First-principles data

r2SCAN+rVV10 run on single-layer In₂S₃ with an α-In₂Se₃-type structure, at +4% biaxial strain, uniform polarization reversal at fixed lattice, starting with the fourfold metal below and sixfold above, s is the path length over all atoms (remark: not checked against measurements) finished: energy relative to the start at s = 0.29 Å = 6.3 meV per 5-atom cell, energy relative to the start at s = 0.59 Å = 19.6 meV per 5-atom cell, energy relative to the start at s = 0.9 Å = 37.9 meV per 5-atom cell, energy relative to the start at s = 1.2 Å = 55.3 meV per 5-atom cell, energy relative to the start at s = 1.5 Å = 68.6 meV per 5-atom cell, energy relative to the start at s = 1.82 Å = 76.8 meV per 5-atom cell